With PBEsol on HSE06 geometries, we obtain for a Si dangling bond (backed by two N and one O) with added Br (charge 0; 0.2 Å into the amorphous SiO2 from the interface; nearest its centre are Br at 1.1 Å, Si at 1.1 Å and N at 2.2 Å) in a stack of SiO$_{2}$ film on Si$_{3}$N$_{4}$ (remark: atoms' shifts narrowly missed their lab check; one small model of the interface) a defect-induced initial-state N 1s CLS of a single atom at 3.8 Å from the centre of the defect of 0.09 eV, a defect-induced initial-state Si 2p CLS of a single atom at 3.9 Å from the centre of the defect of 0.04 eV, a defect-induced initial-state Si 2p CLS of a single atom at 4.2 Å from the centre of the defect of 0.02 eV, a defect-induced initial-state O 1s CLS of a single atom at 4.2 Å from the centre of the defect of 0.00 eV and a defect-induced initial-state O 1s CLS of a single atom at 4.4 Å from the centre of the defect of -0.01 eV.

With PBEsol on HSE06 geometries, we obtain for a Ga dangling bond (backed by three N) with Ge in place of the Ga (charge +1; spin moment 1 μB; 0.9 Å into the GaN from the interface at the Ga face (0001) of GaN; nearest its centre are Ge at 0.0 Å, N at 1.9 Å and N at 1.9 Å) in a stack of Al$_{2}$SiO$_{5}$ on (0001) GaN (remark: atoms' shifts narrowly missed their lab check; one small model of the interface) a defect-induced initial-state N 1s CLS of a single atom at 3.3 Å from the centre of the defect of 0.45 eV, an average initial-state Ga 2p BE shift due to the defect for 2 atoms 3.3 Å from its center of 0.48 eV, a defect-induced initial-state O 1s CLS of a single atom at 3.6 Å from the centre of the defect of 0.38 eV and a defect-induced initial-state O 1s CLS of a single atom at 3.7 Å from the centre of the defect of 0.41 eV.

With PBEsol on HSE06 geometries, we obtain for an N dangling bond (backed by two Si) (charge -1; 3.5 Å into the amorphous Si3N4 from the interface at the N face (000-1) of Al0.25Ga0.75N; nearest its centre are N at 0.0 Å, Si at 1.6 Å and Si at 1.7 Å) in a stack of Al$_{0.25}$Ga$_{0.75}$N/Si$_{3}$N$_{4}$ heterostructure formed on the polar surfaces of Al$_{0.25}$Ga$_{0.75}$N (remark: atoms' shifts narrowly missed their lab check; one small model of the interface) a defect-induced initial-state N 1s CLS of a single atom at 0.0 Å from the centre of the defect of -2.00 eV, a defect-induced initial-state Si 2p CLS of a single atom at 1.6 Å from the centre of the defect of -1.17 eV, a defect-induced initial-state Si 2p CLS of a single atom at 1.7 Å from the centre of the defect of -0.96 eV, an average initial-state N 1s BE shift due to the defect for 2 atoms 2.6 Å from its center of -0.61 eV, a defect-induced initial-state N 1s CLS of a single atom at 2.7 Å from the centre of the defect of -0.73 eV and a defect-induced N 1s XPS binding energy shift in the initial-state approximation, averaged over the 2 atoms forming the lower-valued of 2 sets located 2.8 Å from the center of the defect of -0.72 eV.